scalar-relativistic r2SCAN predicts that a neutral O atom interacting with a neutral Se atom in vacuum (lowest-energy electronic solution found, interaction potential in units of the bare nucleus–nucleus Coulomb energy) (remark: not checked against measurements) has an interatomic screening function at 1 Å separation of 0.00871, an interatomic screening function at 1.1 Å separation of 0.00457, an interatomic screening function at 1.2 Å separation of 0.00184, an interatomic screening function at 1.3 Å separation of 8.07e-05, an interatomic screening function at 1.4 Å separation of -0.00101 and an interatomic screening function at 1.5 Å separation of -0.00164. ωB97M-V//ωB97X-D3(BJ) gives the gas-phase dissociation CuEt → Cu + C2H5 (remark: not checked against measurements) a bond dissociation energy at 0 K of 2.19 eV. harmonic transition-state theory on optB88-vdW//rev-vdW-DF2 predicts that the reaction CH3N(C)CH3* → CH3N(C)CH2* + H* on Co(0001) (remark: the same calculation in rev-vdW-DF2 missed its lab check on barriers) has a log10(kf/s⁻¹) at 200 °C of -0.6, a log10(kf/s⁻¹) at 300 °C of 1.6, a log10(kf/s⁻¹) at 400 °C of 3.1 and a log10 of the reverse rate coefficient in s⁻¹ per surface site at 300 °C, for unit coverages of the reacting species of 6.8. r2SCAN+rVV10 gives Si2H6 adsorbed on bare Si(100), with buckled dimers (p(2×2)) (coverage 0.85 per nm², reacted: split into 2 × SiH3 (on Si), 1 Si-Si bond opened) (remark: this method missed its lab check; other products may be lower) a reactive adsorption energy relative to the gas-phase molecule (negative = exothermic) of -2.58 eV. r2SCAN+rVV10//rev-vdW-DF2 gives AlF3* on Al/Ir-terminated IrAl(110) (remark: the same calculation in rev-vdW-DF2 missed its lab check on binding energies) a ΔG_ads (harmonic approximation, 200 °C, 10 Pa) of -1.18 eV, a ΔG_ads (harmonic approximation, 300 °C, 10 Pa) of -0.92 eV and a ΔG_ads (harmonic approximation, 400 °C, 10 Pa) of -0.66 eV. DFT (LDA) predicts that Sr-substituted polar orthorhombic Hf0.5Zr0.5O2 with Sr on 3.12% of cation sites and 1.56% of the O sites vacant to compensate it (biaxially strained (+2%) (001) film, one Zr16Hf15SrO63 special quasi-random supercell, monodomain state, direction 1 the long axis and direction 3 the polar axis, with P measured from fluorite) (remark: not checked against measurements) has a stiffness matrix element C11 of 309 GPa, a stiffness matrix element C22 of 361 GPa, a stiffness matrix element C33 of 339 GPa, a stiffness matrix element C23 of 112 GPa, a stiffness matrix element C13 of 98 GPa and a stiffness matrix element C12 of 105 GPa. LDA on r2SCAN+rVV10 geometries gives a shorted capacitor of wurtzite ZnO (0001) between Si-ended CoSi2(111) electrodes (8 cation planes thick, fluorite-type CoSi2 strained to fit the film, abrupt single-domain model) (remark: not checked against measurements; an electrode reconstructed; carriers spilled into the film in r2SCAN+rVV10, so barriers and fields reflect a pinned band edge, not the interface) a through-thickness electric field in the film (positive along P, negative against it) of 4.5 MV/cm. PBE0-D3(BJ)//ωB97X-D3(BJ) gives the gas-phase dissociative electron attachment e⁻ + BCl2(OMe) → BCl(OMe)⁻ + Cl (remark: not checked against measurements) a thermodynamic threshold energy at 0 K of 4.32 eV.